Relaxed structures from a DFT study of the gas-phase oxidative addition Pt(CH3)2(CO)2 + SiH2Cl2 → PtH(SiHCl2)(CH3)2(CO)2

They can include metastable forms and fragments. Learned potentials proposed many of the starting structures.

A free molecule (4 C, 2 Cl, 8 H, 2 O, 1 Pt and 1 Si atoms, singlet), relaxed in ωB97X-D3(BJ):
18
pbc="F F F"
Pt 0.269 0.293 0.588
C 1.418 -0.878 -0.737
H 2.009 -0.207 -1.377
H 2.091 -1.55 -0.192
H 0.797 -1.483 -1.413
C -0.712 1.166 -1.132
H -1.803 1.013 -1.107
H -0.328 0.703 -2.051
H -0.538 2.251 -1.194
C 1.802 1.663 0.593
O 2.698 2.347 0.532
C -0.944 1.215 1.846
O -1.65 1.725 2.565
Cl -0.412 -3.29 0.917
Si -1.158 -1.495 0.26
H -1.521 -1.695 -1.155
Cl -2.952 -1.225 1.251
H 0.935 -0.553 1.804
